r2SCAN+SOC predicts that a neutral vanadium vacancy defect (Va$_{\mathrm{V}}$) in RhV$_{3}$Hf$_{2}$ in No. 166 (24-atom cell, from the pure elements) (remark: doubtful: it includes the strain energy of another functional's geometry) has a defect formation enthalpy ΔH$_{f}$ of 3.00 eV.
HSE06 gives Zn$_{2}$MgHgTe$_{4}$ in No. 6 a computed band gap of 1.61 eV.
r²SCAN gives Ga$_{3}$CuAs$_{2}$Te$_{2}$ in No. 115 an average volume per atom of 25.0 A^3/atom.
PBEsol predicts that the (1 1 0) facet of VTiC in No. 109 (8.5 Å film) has a γ$_{surf}$ of 2.30 J/m2.